Simulation summary

| crystal | case | theory | remark | result |
|---|---|---|---|---|
| NH3 adsorbed on Mo(321) precovered with 1.8 acac per nm² | 1.67 nm² cell, acac: acetylacetonate | r2SCAN+rVV10//rev-vdW-DF2 | the same calculation in rev-vdW-DF2 missed its lab check on clean surfaces; the layer has a lower arrangement that the search missed | chemisorption or physisorption energy (negative if bound) -1.26 eV |
| gaseous NbCl5(NMe3) | name: pentachloro(trimethylamine)niobium | binary-encounter-Bethe (BEB) theory on G0W0 levels//ωB97X-D3(BJ) | not checked against measurements | total electron ionization cross section at 100 eV 32.2 Å²; total electron ionization cross section at 200 eV 25.1 Å²; total electron ionization cross section at 500 eV 14.5 Å²; total electron ionization cross section at 1000 eV 8.69 Å² |